DFT results

single Mo adatom on the W(110) surface whose outermost layer is one-quarter Sb | r2SCAN+rVV10 (remark: the adatom is metastable, as it's lower once it enters or rearranges the surface; the added element's arrangement is assumed) | shortest adatom–W bond length at the global-minimum site: 2.42 Å | adatom z coordinate at its ground-state site, with the clean surface's topmost atom at z = 0: 0.80 Å | QTAIM (Bader) charge at the minimum-energy site: -0.06 e | absolute value of the Hirshfeld-projected spin moment on the adatom, most stable site: 0.00 Bohr magnetons